Simulation summary

SCAN gives Au4InSb [F-43m] (at 8 GPa) an average volume per atom of 18.9 Å^3/atom. PBEsol predicts that MnFePtCo [P4mm] (-1.5% uniaxial strain along [001]) has an average volume per atom of 12.6 Å^3/atom. GFN1-xTB (tight binding) predicts that Si7C6Ge [R3m] (at 4 GPa) (remark: doubtful: the k-mesh, or the interpolation on it, may be too coarse) has a DOS within ~0.4 eV of E_F of 0.160 states/eV per atom. r²SCAN+D3(BJ) predicts that W2PtReS8 [P3m1] has a DOS within ~0.4 eV of E_F of 0.356 states/eV per atom, a spin polarisation near the Fermi level of 20.31 % and a maximum atom-resolved spin moment of 0.573 μ_B.